When a Ga atom (bonded to 4 O; 3.84 Å from the defect) at an O vacancy holding one H (charge +1; as H on metal; the missing O was bonded to 1 In, 1 Ga and 2 Zn; nearest metals Zn at 1.8 Å, In at 2.2 Å, Zn at 2.3 Å, Zn at 3.0 Å and Ga at 3.1 Å) in a-InGaZnO₄ cooled at a rate of 3 × 10¹² K/s is calculated with r²SCAN (remark: not checked against measurements; a learned potential made the glass; without the cell's charged background, about 0.2 eV higher per unit of positive charge; with the core hole its sign may differ), the ΔE_B(Ga 1s, initial state) with respect to the pristine-film Ga average is -0.43 eV and the initial-state gallium 1s core-electron binding energy minus that of the same atom without the defect is -0.10 eV.